Task: estimate the r2SCAN+rVV10 result for chalcopyrite AgInTe2 (at 300 K).
Answer: wavenumber below which vibrational modes carry 50% of the heat current 16 1/cm and wavenumber below which vibrational modes carry 90% of the heat current 62 1/cm

Task: estimate the DFT (r2SCAN) result for Ba2Pt3O8 in R-3m (at 600 K).
Answer: wavenumber below which vibrational modes carry 50% of the heat current 58 1/cm and wavenumber below which vibrational modes carry 90% of the heat current 204 1/cm

Task: estimate the r2SCAN+rVV10 result for MgAl2Se2S2 in R-3m (at 600 K).
Answer: wavenumber below which vibrational modes carry 50% of the heat current 74 1/cm and wavenumber below which vibrational modes carry 90% of the heat current 127 1/cm

Task: estimate the DFT (r2SCAN) result for LaAu2(SO4)4 in C2/m, monoclinic (at 300 K).
Answer: wavenumber below which vibrational modes carry 50% of the heat current 42 1/cm and wavenumber below which vibrational modes carry 90% of the heat current 173 1/cm

Q: What does r2SCAN+rVV10 give for orthorhombic PdS2 in Pbca, orthorhombic (at 300 K)?
A: The wavenumber below which vibrational modes carry 50% of the heat current is 57 1/cm and the wavenumber below which vibrational modes carry 90% of the heat current is 123 1/cm.

Task: estimate the DFT (r2SCAN) result for ZnO2 in Pa-3, cubic (at 600 K).
Answer: wavenumber below which vibrational modes carry 50% of the heat current 79 1/cm and wavenumber below which vibrational modes carry 90% of the heat current 224 1/cm

Task: estimate the r2SCAN+U result for TiVO4 in C2/m, monoclinic (at 600 K).
Answer: wavenumber below which vibrational modes carry 50% of the heat current 82 1/cm and wavenumber below which vibrational modes carry 90% of the heat current 378 1/cm

Task: estimate the r2SCAN+U result for SrVSi2O6 in C2/c (at 300 K).
Answer: wavenumber below which vibrational modes carry 50% of the heat current 86 1/cm and wavenumber below which vibrational modes carry 90% of the heat current 303 1/cm

Task: estimate the r2SCAN+rVV10 result for KTlO in C2/m, monoclinic (at 300 K).
Answer: wavenumber below which vibrational modes carry 50% of the heat current 31 1/cm and wavenumber below which vibrational modes carry 90% of the heat current 103 1/cm

Q: What does DFT (r2SCAN) give for Y2GeO5 in C2/c, monoclinic (at 600 K)?
A: The wavenumber below which vibrational modes carry 50% of the heat current is 55 1/cm and the wavenumber below which vibrational modes carry 90% of the heat current is 233 1/cm.

Q: What does DFT (r2SCAN) give for BaSbO2Cl in Cmcm, orthorhombic (at 300 K)?
A: The wavenumber below which vibrational modes carry 50% of the heat current is 56 1/cm and the wavenumber below which vibrational modes carry 90% of the heat current is 329 1/cm.

Task: estimate the DFT (r2SCAN) result for CaAl2SiO6 in Cc, monoclinic (at 600 K).
Answer: wavenumber below which vibrational modes carry 50% of the heat current 94 1/cm and wavenumber below which vibrational modes carry 90% of the heat current 338 1/cm

Q: What does r2SCAN+rVV10 give for CdIn2GeAs4 in I-42m, tetragonal (at 600 K)?
A: The wavenumber below which vibrational modes carry 50% of the heat current is 28 1/cm and the wavenumber below which vibrational modes carry 90% of the heat current is 81 1/cm.

Task: estimate the r2SCAN+rVV10 result for BaMnBiF in P4/nmm, tetragonal (at 300 K).
Answer: wavenumber below which vibrational modes carry 50% of the heat current 38 1/cm and wavenumber below which vibrational modes carry 90% of the heat current 79 1/cm

Task: estimate the r2SCAN+rVV10 result for TlBiTe2 in R-3m (at 300 K).
Answer: wavenumber below which vibrational modes carry 50% of the heat current 29 1/cm and wavenumber below which vibrational modes carry 90% of the heat current 85 1/cm

Q: What does DFT (r2SCAN) give for NaYSiS4 in P2_1, monoclinic (at 300 K)?
A: The wavenumber below which vibrational modes carry 50% of the heat current is 39 1/cm and the wavenumber below which vibrational modes carry 90% of the heat current is 256 1/cm.

Task: estimate the r2SCAN+U+rVV10 result for Cs4Mn3Cl10 in I4/mmm, tetragonal (at 300 K).
Answer: wavenumber below which vibrational modes carry 50% of the heat current 38 1/cm and wavenumber below which vibrational modes carry 90% of the heat current 154 1/cm

Task: estimate the DFT (r2SCAN) result for GeSi3O8 in P3_221, trigonal (at 300 K).
Answer: wavenumber below which vibrational modes carry 50% of the heat current 57 1/cm and wavenumber below which vibrational modes carry 90% of the heat current 167 1/cm

Task: estimate the DFT (r2SCAN) result for RhSbO4 in P2_1/c, monoclinic (at 300 K).
Answer: wavenumber below which vibrational modes carry 50% of the heat current 111 1/cm and wavenumber below which vibrational modes carry 90% of the heat current 226 1/cm

Task: estimate the DFT (r2SCAN) result for CuInF6 in R-3 (at 300 K).
Answer: wavenumber below which vibrational modes carry 50% of the heat current 52 1/cm and wavenumber below which vibrational modes carry 90% of the heat current 135 1/cm

Task: estimate the DFT (r2SCAN) result for ZnMnScS4 in Imma, orthorhombic (at 600 K).
Answer: wavenumber below which vibrational modes carry 50% of the heat current 48 1/cm and wavenumber below which vibrational modes carry 90% of the heat current 139 1/cm

Task: estimate the r2SCAN+rVV10 result for W3MoSe8 in P-6m2 (at 300 K).
Answer: wavenumber below which vibrational modes carry 50% of the heat current 70 1/cm and wavenumber below which vibrational modes carry 90% of the heat current 112 1/cm

Q: What does DFT (r2SCAN) give for Li5ReO6 in C2/m (at 300 K)?
A: The wavenumber below which vibrational modes carry 50% of the heat current is 76 1/cm and the wavenumber below which vibrational modes carry 90% of the heat current is 314 1/cm.

Q: What does DFT (r2SCAN) give for Hf2TiO6 in P42/mnm (at 600 K)?
A: The wavenumber below which vibrational modes carry 50% of the heat current is 72 1/cm and the wavenumber below which vibrational modes carry 90% of the heat current is 264 1/cm.